Al8Cu4Th (I4/mmm)
functional: r2SCAN
Al 3p electron count per atom (filled states): 2.3
occupied Al 3p band centre relative to E_F: -4.35 eV